Computed values

At the r²SCAN level, slip by 1/2[1-10] on (111) in Ni3Ga (Pm-3m) (between atomic planes 2.04 Å apart) shows a magnitude of the slip vector of 2.500 Å.

According to r²SCAN, slip by 1/3[-12-10] on (10-10) in GaN (P63mc) (between atomic planes 1.84 Å apart, with 2×10²⁰ free holes per cm³) has a magnitude of the slip vector of 3.184 Å.

At the r²SCAN level, slip along [001] on the (110) plane of Ni-Al compound NiAl (Pm-3m, No. 221) (3% compressive strain normal to the plane, including the work done against the constant normal stress) shows a magnitude of the slip vector of 2.864 Å.

According to r²SCAN, the γ-line for a rigid shift of 1/2[1-10] on the (111) plane of Au (Fm-3m, No. 225) has a magnitude of the slip vector of 2.916 Å.

At the r²SCAN level, slip by 1/2[1-10] on (111) in SiC (F-43m) (in the shuffle set, under 3% compressive strain along the plane's normal, counting the work against that constant stress) shows a magnitude of the slip vector of 3.080 Å.

According to r²SCAN, slip by 1/3[1-100] on (0001) in InN (P63mc) (in the glide set, under 3% compressive strain along the plane's normal, counting the work against that constant stress) has a magnitude of the slip vector of 2.048 Å.

According to r²SCAN, the γ-line for a rigid shift of 1/2[1-10] on the (111) plane of Ti-Al compound TiAl (P4/mmm, No. 123) (3% tensile strain normal to the plane, including the work done against the constant normal stress) has a magnitude of the slip vector of 2.812 Å.

At the r²SCAN level, slip by [010] on (101) in TiGe2 (Fddd) (between atomic planes 1.03 Å apart, axes b < a < c) shows a magnitude of the slip vector of 5.033 Å.

At the r²SCAN level, slip by 1/2[1-10] on (111) in NiSi2 (Fm-3m) (between atomic planes 1.58 Å apart, under 2% tensile biaxial strain in the plane) shows a magnitude of the slip vector of 3.885 Å.

At the r²SCAN level, the γ-line for a rigid shift of 1/3[2-1-10] on the (01-10) plane of Ti2AlN (titanium aluminum nitride) (P6_3/mmc, No. 194) (interplanar spacing 0.86 Å at the slip plane) shows a magnitude of the slip vector of 2.977 Å.

At the r²SCAN level, slip by [0001] on (10-10) in CdSe (P63mc) (between atomic planes 2.51 Å apart) shows a magnitude of the slip vector of 7.078 Å.

At the r²SCAN level, the γ-line for a rigid shift of 1/2[1-10] on the (110) plane of Ir (Fm-3m, No. 225) shows a magnitude of the slip vector of 2.719 Å.

According to r²SCAN, the γ-line for a rigid shift of 1/6[11-2] on the (111) plane of Pb (Fm-3m, No. 225) (slip on the plane next to an existing intrinsic fault, twin nucleation) has a magnitude of the slip vector of 2.039 Å.

At the r²SCAN level, slip along [0001] on the (01-10) plane of NbSi2 (niobium silicide) (P6_222, No. 180) (interplanar spacing 0.66 Å at the slip plane) shows a magnitude of the slip vector of 6.583 Å.

At the r²SCAN level, slip by 1/3[1-100] on (0001) in Hf (P63/mmc) (under 3% tensile strain along the plane's normal, counting the work against that constant stress) shows a magnitude of the slip vector of 1.847 Å.

According to r²SCAN, slip along [010] on the (001) plane of In (I4/mmm, No. 139) has a magnitude of the slip vector of 3.235 Å.

At the r²SCAN level, slip along [010] on the (101) plane of NiGe (nickel germanide) (Pnma, No. 62) (glide-plane interlayer distance 1.47 Å, b the shortest and c the longest cell axis) shows a magnitude of the slip vector of 3.446 Å.

At the r²SCAN level, the γ-line for a rigid shift of 1/2[1-10] on the (111) plane of BP (F-43m, No. 216) (glide set) shows a magnitude of the slip vector of 3.208 Å.

According to r²SCAN, slip by 1/2[1-11] on (110) in RuAl (Pm-3m) (under 3% compressive strain along the plane's normal, counting the work against that constant stress) has a magnitude of the slip vector of 2.584 Å.

According to r²SCAN, slip by 1/3[2-1-10] on (01-10) in MoC (P-6m2) has a magnitude of the slip vector of 2.912 Å.

At the r²SCAN level, the γ-line for a rigid shift of 1/6[11-2] on the (111) plane of ZnSe (zinc selenide) (F-43m, No. 216) (glide set) shows a magnitude of the slip vector of 2.313 Å.

At the r²SCAN level, the γ-line for a rigid shift of 1/6[-1-12] on the (111) plane of PbTe (lead telluride) (Fm-3m, No. 225) shows a magnitude of the slip vector of 2.668 Å.

At the r²SCAN level, slip by 1/2[1-10] on (111) in Al3Sc (Pm-3m) (between atomic planes 2.36 Å apart) shows a magnitude of the slip vector of 2.890 Å.

According to r²SCAN, the γ-line for a rigid shift of 1/3[11-20] on the (0001) plane of TaSi2 (tantalum silicide) (P6_222, No. 180) (interplanar spacing 2.19 Å at the slip plane) has a magnitude of the slip vector of 4.776 Å.

At the r²SCAN level, the γ-line for a rigid shift of 1/2[1-10] on the (110) plane of Rh (Fm-3m, No. 225) shows a magnitude of the slip vector of 2.688 Å.

According to r²SCAN, the γ-line for a rigid shift of 1/2[1-10] on the (111) plane of AlAs (aluminum arsenide) (F-43m, No. 216) (shuffle set, n = 2×10²⁰ cm⁻³) has a magnitude of the slip vector of 4.016 Å.

According to r²SCAN, the γ-line for a rigid shift of 1/6[11-2] on the (111) plane of Ge (Fd-3m, No. 227) (glide-set plane, compressed 3% along the slip-plane normal, with the work term of that constant normal stress included in the energy) has a magnitude of the slip vector of 2.318 Å.

According to r²SCAN, slip by 1/2[11-1] on (112) in RuGa (Pm-3m) has a magnitude of the slip vector of 2.597 Å.

At the r²SCAN level, the γ-line for a rigid shift of 1/3[-12-10] on the (10-10) plane of BeO (beryllium oxide) (P6_3mc, No. 186) (interplanar spacing 1.55 Å at the slip plane) shows a magnitude of the slip vector of 2.691 Å.

At the r²SCAN level, slip by 1/3[1-100] on (0001) in InAs (P63mc) (in the glide set) shows a magnitude of the slip vector of 2.489 Å.

According to r²SCAN, the γ-line for a rigid shift of 1/6[11-2] on the (111) plane of GaSb (gallium antimonide) (F-43m, No. 216) (glide set, 3% normal extension of the slip plane, enthalpy-type fault energy at the fixed normal stress this strain produces) has a magnitude of the slip vector of 2.504 Å.

At the r²SCAN level, the γ-line for a rigid shift of 1/6[11-2] on the (111) plane of Cu (Fm-3m, No. 225) (2% in-plane biaxial compression) shows a magnitude of the slip vector of 1.431 Å.